Calculated properties

formula, system, functional, R_Co–Cl (reacting bond in reactant 1) [Å], Mayer bond index for the Co-Cl bond that reacts in the first reactant, Hirshfeld charge of Co in the first reactant [e], second reactant's reacting Si–H bond length [Å], Mayer bond order (MBO) of the reactive Si–H bond in the second reactant, net atomic charge of Si in the second reactant from Hirshfeld analysis [e]
gas-phase exchange reaction of (TMEDA)CoCl2 with SiH(CH3)3 yielding (TMEDA)CoHCl and SiCl(CH3)3, tmeda: tetramethylethylenediamine, ωB97X-D3(BJ), 2.21, 0.85, 0.26, 1.49, 0.94, 0.36